First-principles data

* H/Si(111) at 1 ML coverage (one H atop each surface Si), band of the scissor of CH2 bonded to C and N (mixed with the antisymmetric deformation of CH3 bonded to C; 2 modes per cell) at the reacting site after the step Si-H* + Hf(NEtMe)4 → Si-Hf(NEtMe)3* + HNEtMe, 1.2 nm² surface cell: r2SCAN+rVV10 (remark: the product may have lower forms) intensity-weighted band centre (harmonic) 1491 cm-1